Simulation summary

| compound | case | functional | remark | IR band intensity per simulation cell (electric field along the surface normal) [km/mol] |
|---|---|---|---|---|
| α-cristobalite SiO2(101) with 4.9 single silanols per nm² | band of the Si-O stretch of OH bonded to Ru and Si (one mode per cell) at the reacting site after the step O-H* + Ru(EtCp)(dmpd) → O-Ru(dmpd)* + EtCpH (dmpd = 2,4-dimethylpentadienyl), 1.6 nm² cell | r2SCAN+rVV10 | not checked against measurements; the product may have lower forms | 34 |